Calculated properties

At the DD-r2SCAN level, interstitial Fe in monoclinic HfO2 (P21/c) (net spin 4 μB at charge +2 and 3 μB at charge +1) (remark: such values missed their lab check) shows a vertical emission energy for radiative electron capture at charge state +2 of 1.54 eV and a vertical photoionization energy for electron emission from charge state +1 of 3.47 eV.

According to r2SCAN+rVV10, one HF molecule on free-standing monolayer h-BN with a triangular 16-atom hole (ten B and six N) whose 12 rim atoms are replaced by O (saddle-point configuration for permeation, upper denotes one of the optimized defect's two different faces) has a hole enlargement (displacement away from the guest in the sheet plane, averaged over the nearest atoms) of 0.00 angstrom, a maximum atomic displacement in the sheet of 0.03 angstrom, a deformation energy E_def of the sheet of 0.02 eV and a net spin magnetic moment μ_s of 0.00 μ_B.

According to r2SCAN+rVV10, V single atom on defective free-standing 1H-MoSe2 monolayer with a four-atom vacancy (1 Mo + 3 neighbouring Se) cut from the upper side (adsorbed from below) (remark: this method missed its lab check) has an out-of-plane position relative to the sheet centre plane of -0.47 angstrom.

At the rev-vdW-DF2 level, SiCH3 adsorbed on Si-terminated MnP-type RhSi(011) (axes b < a < c) precovered with 13.9 F per nm² (1.58 nm² cell) (remark: the surface itself rearranges; the layer rearranges into a lower form than its reference; an adsorbed state may be short-lived; the search may have missed a lower arrangement of the layer; may include a further rebuilding of the surface; the layer is metastable) shows a Bader net charge Q_ads of 0.85 e, an adsorption-induced work function change of -0.12 eV and a highest-frequency harmonic mode of the adsorbate of 3057 1/cm.

According to r2SCAN+rVV10, AsH3 on α-cristobalite SiO2(101) with 4.9 F/nm² (intact molecule, surface coverage 0.61 nm^-2) has a surface distortion energy of 0.01 eV, a molecular deformation energy on adsorption of 0.00 eV, an interaction energy between the deformed adsorbate and the deformed surface of -0.25 eV, a dispersion component of the adsorption energy from the nonlocal correlation functional of -0.13 eV, a ΔZPVE upon adsorption of 0.02 eV and a largest harmonic wavenumber of the adsorbed species of 2215 1/cm.

According to r²SCAN, a Ga atom (bonded to 5 O; 3.81 Å from the defect) at interstitial H (charge -1; as a hydroxyl; nearest metals Ga at 2.5 Å, Zn at 2.5 Å, Ga at 2.5 Å, Ga at 2.7 Å and Ga at 2.8 Å) in non-crystalline Ga-Zn oxide of metal composition Ga:Zn = 2:1 (remark: not checked against measurements; a learned potential made the glass; metals trap two of the electrons; without the cell's charged background, about 0.2 eV higher per unit of positive charge; with the core hole its sign may differ) has an initial-state Ga 1s core-level binding energy shift relative to the Ga average in the defect-free film of -0.21 eV and a defect-induced initial-state shift in the Ga 1s binding energy of the same atom of -0.04 eV.

According to r2SCAN+rVV10//rev-vdW-DF2, CH3CH2CH2CH3_ads → CH3CH2CH2CH2_ads + H_ads on aluminum-terminated Ni2Al3(10-11) (remark: not checked against measurements) has a reaction energy with each species adsorbed separately of -0.44 eV.

According to r²SCAN, O vacancy with added F near the amorphous ZrO2/amorphous Al2O3 interface (0.1 angstroms inside the Al2O3 (amorphous) from interface 1) (remark: one site in one model; a metastable level in HSE06; the glass itself may hold the carrier; the same calculation in HSE06 missed its lab check) has a (0/-1) charge transition level above the a-ZrO2 VBM of 3.71 eV.